Computed values

1. MgCdSi2As4 (space group I-4), +1.2% uniaxial strain along [110]: PET-MAD-S 1.6 (machine-learned potential) mean atomic volume 23.8 Å3/atom
2. NbNi₂Si₂ (space group P4/mbm, #127): SOGGA11 mean atomic volume 13.1 Å3/atom